Computed values

r²SCAN+rVV10 predicts that OsHBrCl<sub>6</sub> in P1 has a mean electron effective mass of 3.80 m_e.

r2SCAN predicts that CsCeF<sub>6</sub> in P4<sub>2</sub>/m has a mean electron effective mass of 9.20 m_e.

r²SCAN+rVV10 predicts that ScCmCl<sub>6</sub> in C2 has a mean electron effective mass of 17.00 m_e.

r2SCAN gives RbTlSbF5 in Cmcm a mean electron effective mass of 0.90 m_e.

r²SCAN+rVV10 gives Fr<sub>5</sub>AuPoO<sub>2</sub> in P4/mmm a mean electron effective mass of 0.42 m_e.

r²SCAN+rVV10 gives CuHgSBr in Pmma a mean electron effective mass of 0.32 m_e.

r2SCAN predicts that Li<sub>2</sub>PbSiSeS<sub>3</sub> in Cm has a mean electron effective mass of 0.49 m_e.

r2SCAN gives Ca<sub>3</sub>Zr<sub>3</sub>WN<sub>8</sub> in R-3m a mean electron effective mass of 0.38 m_e.

r²SCAN+rVV10 gives CsNa2Bi in Pmmn a mean electron effective mass of 0.11 m_e.

r2SCAN gives TlPt(SO<sub>4</sub>)<sub>2</sub> in C2/m a mean electron effective mass of 6.10 m_e.

r²SCAN+U gives Tl2MnF4 in I4/mmm a mean electron effective mass of 0.58 m_e.

r²SCAN+rVV10 gives NaCaBiCl6 in P-31c a mean electron effective mass of 2.50 m_e.

r2SCAN gives NaLaMgH6 in P3 a mean electron effective mass of 1.60 m_e.

r2SCAN gives trigonal RbK2AmV2O8 in #164 a mean electron effective mass of 22.00 m_e.

r²SCAN+rVV10 gives SrSb<sub>2</sub>S<sub>4</sub> in Cmcm a mean electron effective mass of 0.25 m_e.

r2SCAN predicts that SrAc<sub>2</sub>H<sub>8</sub> in Immm has a mean electron effective mass of 0.87 m_e.

r²SCAN+rVV10 gives BaSe2 in I41/amd a mean electron effective mass of 0.39 m_e.

r²SCAN+U predicts that MgV5O10 in P1 has a mean electron effective mass of 6.10 m_e.

r2SCAN gives LiCa<sub>2</sub>TcN<sub>4</sub> in Pmn2<sub>1</sub> a mean electron effective mass of 2.40 m_e.

r²SCAN+U gives ZnNiVO(PO4)2 in Pnma a mean electron effective mass of 8.50 m_e.

r2SCAN gives Sr<sub>5</sub>B<sub>4</sub>TeO<sub>14</sub> in P4/mnc a mean electron effective mass of 0.96 m_e.

r²SCAN+rVV10 predicts that RbZnP in P-6m2 has a mean electron effective mass of 0.21 m_e.

r2SCAN gives Ba<sub>4</sub>Nb<sub>2</sub>WO<sub>12</sub> in R3m a mean electron effective mass of 1.40 m_e.

r2SCAN predicts that schiavinatoite (NbBO<sub>4</sub>) has a mean electron effective mass of 4.90 m_e.

r²SCAN+rVV10 gives K<sub>3</sub>AtBr<sub>2</sub> in P-3m1 a mean electron effective mass of 0.35 m_e.

r2SCAN predicts that Na<sub>3</sub>Y(PO<sub>4</sub>)<sub>2</sub> in C2/m has a mean electron effective mass of 0.52 m_e.

r²SCAN+rVV10 gives LuOBr in P4/nmm a mean electron effective mass of 0.52 m_e.

r2SCAN predicts that Rb<sub>2</sub>GeO<sub>3</sub> in P2<sub>1</sub>/c has a mean electron effective mass of 0.44 m_e.

r2SCAN predicts that SrYBO4 in P21/m has a mean electron effective mass of 1.10 m_e.

r²SCAN+U gives CaBiFeO<sub>5</sub> in P2<sub>1</sub>/c a mean electron effective mass of 0.72 m_e.

r²SCAN+U predicts that Ba<sub>2</sub>MnF<sub>6</sub> in P-3m1 has a mean electron effective mass of 0.55 m_e.

r²SCAN+U predicts that LiMn(PO<sub>4</sub>)<sub>2</sub> in P-1 has a mean electron effective mass of 3.60 m_e.